harmonic transition-state theory on RPBE//rev-vdW-DF2 run on bond scission of adsorbed CH₃CH₂CH that gives CH₃CH₂C* and H* on ruthenium (101̄5) finished: log10 of the forward rate constant in s⁻¹ at 200 °C = 12.0, log10 of the forward rate constant in s⁻¹ at 300 °C = 12.2, log10 of the forward rate constant in s⁻¹ at 400 °C = 12.3, log10 of the reverse rate coefficient in s⁻¹ per surface site at 300 °C, for unit coverages of the reacting species = 8.3
harmonic transition-state theory on rev-vdW-DF2 run on the reaction CCHCHCHCC* → CCCHCHCC* + H* on Mo(111) (remark: this method missed its lab check on barriers) finished: log10 of the forward rate constant in s⁻¹ at 200 °C = 8.5, log10 of the forward rate constant in s⁻¹ at 300 °C = 9.4, log10 of the forward rate constant in s⁻¹ at 400 °C = 10.0, log10 of the reverse rate coefficient in s⁻¹ per surface site at 300 °C, for unit coverages of the reacting species = 3.0
harmonic transition-state theory on r2SCAN+rVV10//rev-vdW-DF2 run on splitting of surface-bound HCl into chlorine and hydrogen adatoms on the (111) face of rhodium already carrying 7.9 CO per square nanometer, A = 1.01 nm² (remark: the same calculation in rev-vdW-DF2 missed its lab check on clean surfaces' barriers; the slab's lower magnetic state isn't used) finished: log10 of the forward rate constant in s⁻¹ at 200 °C = 12.0, log10 of the forward rate constant in s⁻¹ at 300 °C = 12.2, log10 of the forward rate constant in s⁻¹ at 400 °C = 12.3, log10 of the reverse rate coefficient in s⁻¹ per surface site at 300 °C, for unit coverages of the reacting species = 3.9